Calculated properties

[HSE06] beta-N4Si3, missing Si atom adjacent to an interstitial O atom, charge -3, spin 1/2, about Cs symmetry, nucleus: O with 1 N at 1.33 Å, part of the defect and with the most spin: net p-electron spin within the atom's projector augmented-wave sphere = 0.510 electrons
[HSE06] tetragonal GeO2, N atom occupying an O lattice site, charge 0, spin 1/2, about C2v symmetry, nucleus: N with 3 Ge at 1.91 to 1.93 Å, part of the defect and with the most spin: net p-electron spin within the atom's projector augmented-wave sphere = 0.589 electrons
[HSE06] cubic In2O3, Ge atom occupying an In lattice site adjacent to a N atom occupying an O lattice site, charge +3, spin 1/2, on the In site with 6 O at a mean 2.19 Å, about C1 symmetry, nucleus: O with 1 N at 1.35 Å and 2 In at 2.30 to 2.33 Å, 1.35 Å from the atom with the most spin: net p-electron spin within the atom's projector augmented-wave sphere = 0.176 electrons
[HSE06] sinoite (N2OSi2), F atom occupying an O lattice site adjacent to a missing N atom, charge +1, spin 1/2, about C1 symmetry, nucleus: O with 2 Si at 1.60 to 1.64 Å, 3.82 Å from the atom with the most spin (remark: this charge is never the stable one): net p-electron spin within the atom's projector augmented-wave sphere = 0.025 electrons
[HSE06] alpha-quartz O2Si (P3221), Ge atom occupying a Si lattice site adjacent to a missing O atom, charge +1, spin 1/2, about C1 symmetry, nucleus: O with 1 Si at 1.61 Å and 1 Ge at 1.75 Å, 1.75 Å from the atom with the most spin, the highest in isotropic coupling's size of 3 such (remark: this charge is never the stable one): net p-electron spin within the atom's projector augmented-wave sphere = 0.066 electrons
[HSE06] 4H-CSi, interstitial N atom adjacent to an interstitial N atom, 4H polytype, charge +1, spin 1/2, about C1 symmetry, nucleus: N with 1 C at 1.39 Å and 2 Si at 1.67 to 1.73 Å, part of the defect, 2.14 Å from the atom with the most spin (remark: this charge is never the stable one): net p-electron spin within the atom's projector augmented-wave sphere = 0.113 electrons
[HSE06] GaInO4Zn (P2/m), antisite Zn on the In sublattice, Ga and Zn ordered in rows, charge +1, spin 1, on the In site with 6 O at a mean 2.19 Å, about Cs symmetry, nucleus: O with 2 Zn at 2.06 to 2.09 Å and 2 In at 2.19 to 2.24 Å, with the most spin, mean of 2 alike: net p-electron spin within the atom's projector augmented-wave sphere = 0.400 electrons
[HSE06] MgO, magnesium–oxygen divacancy, charge -1, spin 1/2, about C4v symmetry, nucleus: O with 6 Mg at 2.09 to 2.13 Å, 3.66 Å from the atom with the most spin, mean of 4 alike: net p-electron spin within the atom's projector augmented-wave sphere = 0.012 electrons
[HSE06] GaN, interstitial N, charge +1, spin 1, about Cs symmetry, nucleus: N with 4 Ga at 1.91 to 1.96 Å, 2.87 Å from the atom with the most spin, mean of 4 alike: net p-electron spin within the atom's projector augmented-wave sphere = 0.021 electrons
[HSE06] m-O2Zr, interstitial C atom, charge -1, spin 1/2, about C1 symmetry, nucleus: O with 1 C at 1.40 Å and 3 Zr at 2.12 to 2.34 Å, 1.4 Å from the atom with the most spin (remark: this charge is never the stable one): net p-electron spin within the atom's projector augmented-wave sphere = 0.109 electrons
[HSE06] monoclinic HfO2 (P21/c), Mg atom occupying a Hf lattice site adjacent to a missing O atom, charge -1, spin 1/2, on the O site with 3 Hf at a mean 2.08 Å, about C1 symmetry, nucleus: O with 2 Hf at 1.98 to 2.07 Å and 1 Mg at 2.03 Å, 3.94 Å from the atom with the most spin: net p-electron spin within the atom's projector augmented-wave sphere = 0.005 electrons
[HSE06] ordered Hf0.5Zr0.5O2 (Pc), missing Zr atom, polar orthorhombic phase, Hf and Zr in alternate (001) planes, charge -3, spin 1/2, about C1 symmetry, nucleus: O with 2 Hf at 2.16 to 2.28 Å, 2 Zr at 2.17 to 2.28 Å and 1 O at 2.20 Å, 2.2 Å from the atom with the most spin (remark: this charge is never the stable one): net p-electron spin within the atom's projector augmented-wave sphere = 0.148 electrons
[HSE06] antiferrodistortive O3SrTi, missing Ti atom, charge -1, spin 1/2, about C1 symmetry, nucleus: O with 2 Ti at 1.86 to 2.06 Å and 3 Sr at 2.70 to 2.84 Å, 2.9 Å from the atom with the most spin (remark: this charge is never the stable one; the state is in doubt; some of the distortion may be the host's own): net p-electron spin within the atom's projector augmented-wave sphere = 0.014 electrons
[HSE06] alpha-Al2O3 (R-3c), Cl on O's site next to a vacancy of O, charge 0, spin 1/2, about C1 symmetry, nucleus: O with 4 Al at 1.85 to 2.05 Å, 2.95 Å from the atom with the most spin: net p-electron spin within the atom's projector augmented-wave sphere = 0.023 electrons
[HSE06] wurtzite ZnO (P63mc), interstitial N, charge +1, spin 1, about Cs symmetry, nucleus: O with 4 Zn at 1.93 to 1.98 Å, 2.95 Å from the atom with the most spin, mean of 2 alike: net p-electron spin within the atom's projector augmented-wave sphere = 0.021 electrons
[HSE06] cubic BN, missing B atom, charge 0, spin 3/2, about Td symmetry, nucleus: N with 4 B at 1.56 to 1.58 Å, 2.45 Å from the atom with the most spin, mean of 12 alike: net p-electron spin within the atom's projector augmented-wave sphere = 0.029 electrons
[HSE06] anatase TiO2 (I41/amd), Cu on Ti's site, charge +1, spin 2, about Cs symmetry, nucleus: O with 1 Cu at 2.04 Å and 2 Ti at 2.08 to 2.15 Å, 2.04 Å from the atom with the most spin (remark: a lower, rearranged state exists): net p-electron spin within the atom's projector augmented-wave sphere = 0.805 electrons